* A-type Y2O3 (space group P-3m1), -1.2% uniaxial strain along [1-100]: HSE06 lattice constant a 3.620 Å, c-axis length 5.852 Å, volumetric mass density 5.589 g/cc, mean nearest-neighbour distance 2.251 Å, minimum first-shell distance around Y 2.187 Å, longest Y–neighbour distance in the first coordination sphere 2.586 Å; vs experiment: unstrained Y2O3 (cubic, Ia-3): density = 5 g/cm³ (theoretical density, X-ray and pycnometer)
* Fe4ZnGaN2 (space group P-6m2, hexagonal): HSE06 (remark: doubtful: the cell isn't fully relaxed) formation enthalpy 0.12 eV/atom
* Ca2WInO6 (space group Fm-3m), at 8 GPa: TM mean atomic volume 12.6 Å³/atom
* CeCoNiAs2 (space group P4/nmm, tetragonal), uniaxial strain ∥ [110]: -2.4%: PBEsol mean density of states in a window of roughly ±0.2 eV centred on EF 0.822 states/eV per atom, strain energy per atom 4.353 meV per atom, σ_uniaxial (tensile > 0) -3.673 GPa
* ordered Ta0.5Nb0.5C (space group P-6m2, hexagonal), at 5 gigapascals: SCAN mean atomic volume 10.9 Å³/atom
* C22H8NiO6S12 (space group P2_1/c, monoclinic): LDA directionally averaged hole effective mass (harmonic mean) 1.397 m_0
* Ba2Sc2O5 (space group P4/mmm, tetragonal), at 20 gigapascals: r²SCAN elastic tensor component C33 228.4 GPa, elastic tensor component C44 67.29 GPa, Poisson's ratio νH in the Hill approximation 0.342, vL (polycrystal) 6.927 km s⁻¹, transverse acoustic velocity vT in polycrystalline form 3.398 km s⁻¹, elastic Debye temperature θD 473.9 K
* CaMgZn2Se4 (space group P1, triclinic): r²SCAN directionally averaged hole effective mass (harmonic mean) 0.492 m_0, total energy with respect to the Amm2-ordered phase -7.983 meV per atom